Calculated properties

PBEsol gives a substitutional cadmium impurity at the chromium site in CrRh3 in Pm-3m, no. 221 (1 in every 8 substituted) a density of states within about 0.4 eV of the Fermi level of 0.996 states/eV per atom, a spin polarisation near the Fermi level of 24.41 %, a net spin moment of the cell of 6.089 μB and a largest spin moment on one atom of 1.762 μB. BEEF-vdW predicts that a substitutional tin impurity at the gallium site in Y2ScGa2 in P4/mbm, no. 127 (1 in every 12 substituted) has a density of states within about 0.4 eV of the Fermi level of 0.997 states/eV per atom. HSE06 gives the neutral manganese vacancy in a sheet of MnSbTe (supercell size: 36 atoms) a density of states within about 0.4 eV of the Fermi level of 0.399 states/eV per atom, a spin polarisation near the Fermi level of 5.28 %, a net spin moment of the cell of 33.73 μB and a largest spin moment on one atom of 3.700 μB. PBEsol gives K substituting for Sr in BaSrZnAl in R3m (1 in 7) a density of states within about 0.4 eV of the Fermi level of 0.989 states/eV per atom.